formula  symmetry  theory  result
Nb4Cr2Ga5  Ibam  DFT-PBE  V/N 15.7 Å³/atom
Ba₂PbHfO₆  P4/mmm  DFT-HSE06  calculated lowest direct bandgap 3.011 eV